thermal ALD of Pt on Pt(111) from Pt(acac)2, then HCOOH, doses: 10 Pa for 2 s then 100 Pa for 10 s, with 5 s purges, acac: acetylacetonate | a mean-field microkinetic model on optB88-vdW//rev-vdW-DF2 (worse than guessing on published processes) (remark: this model missed its lab check; the model has no sink for the precursor's carbon, so any that stays limits growth; near this end, growth that counts as self-limited may still rise with the dose) | low-temperature edge of the ALD window for temperatures scanned from 50 to 400 °C 350 °C
thermal ALD, NiCp(NO)/HI/H2, Ni on Ni(111), doses: 10 Pa for 2 s then 100 Pa for 10 s then 100 Pa for 10 s, with 5 s purges | a mean-field microkinetic model on r2SCAN+rVV10//rev-vdW-DF2 (worse than guessing on published processes) (remark: this model missed its lab check; the model has no sink for the precursor's carbon, so any that stays limits growth; the window has gaps) | low-temperature edge of the ALD window for temperatures scanned from 50 to 400 °C 150 °C
thermal atomic layer deposition of CoSi2 from CoCl2 followed by SiH3Cl on the mixed Co/Si-terminated CoSi2(110) surface, doses: 10 Pa for 2 s then 100 Pa for 10 s, with 5 s purges | a mean-field microkinetic model on RPBE//rev-vdW-DF2 (worse than guessing on published processes) (remark: this model missed its lab check; growth may be false or begin too cold, as the functionals may put it too far downhill; growth from the precursor alone may be false; some by-products' volatility is assumed; saturation is unsure, as dense layers rebuild the surface; a dose's limit may be the assumed depth at some temperatures) | low-temperature edge of the ALD window for temperatures scanned from 50 to 400 °C 200 °C | ALD process window, max. temperature (50–400 °C scanned) 400 °C
thermal atomic layer deposition of iridium on the Ir(100) surface from IrCp(C2H4)2 followed by O2, doses: 10 Pa for 2 s then 100 Pa for 10 s, with 5 s purges | a mean-field microkinetic model on rev-vdW-DF2 (worse than guessing on published processes) (remark: this model missed its lab check; the model has no sink for the precursor's carbon, so any that stays limits growth; the precursor may go on decomposing, so the real window may end far lower; the film may be impure) | low-temperature edge of the ALD window for temperatures scanned from 50 to 400 °C 50 °C
thermal ALD of MoSi2 on Si-terminated hexagonal MoSi2(10-11) from MoF5, then SiH3N(CH3)2, doses: 10 Pa for 2 s then 100 Pa for 10 s, with 5 s purges | a mean-field microkinetic model on r2SCAN+rVV10//rev-vdW-DF2 (worse than guessing on published processes) (remark: this model missed its lab check; saturation is unsure, as dense layers rebuild the surface; a dose's limit may be the assumed depth at some temperatures) | low-temperature edge of the ALD window for temperatures scanned from 50 to 400 °C 150 °C